Calculated properties

## GaAlP2 (space group P3m1), neutral Ga vacancy (site 2 of 3), 36-atom cell, from the pure elements
r²SCAN results
remark: doubtful: it includes the strain energy of another functional's geometry
E_f: 4.77 eV

## Al2InN2P (space group #156), neutral P(N) (next to 1 Al), 24-atom cell, μ_i = μ_i(pure element)
GGA-PBEsol results
E_f: 1.79 eV

## ordered InGa0.5Al0.5O3 (space group #187), neutral v(O) (next to 1 Al), 30-atom cell, μ_i = μ_i(pure element)
GGA-PBE results
E_f: 4.44 eV

## GeSb2Se2Te2, neutral Te(Se) (3-fold site) in a sheet, 28-atom cell, μ_i = μ_i(pure element)
RPBE results
remark: doubtful: it includes the strain energy of another functional's geometry
E_f: 0.05 eV